Crystal; System; Functional; Remark; Nuclear quadrupole coupling constant C_Q of ¹⁷O [MHz]
amorphous InGaZnO4; "O atom (bonded to 3 In and 1 Ga; 2.89 Å from the defect) at an O vacancy holding one H (charge +1; as H on metal; the missing O was bonded to 1 In and 3 Ga; nearest metals Ga at 2.0 Å, Ga at 2.3 Å, Ga at 2.4 Å, In at 2.5 Å and Ga at 3.7 Å)"; LAK on r2SCAN geometries; "such values missed their lab check; a learned potential made the glass; the sign means little, as η is near 1"; -2.64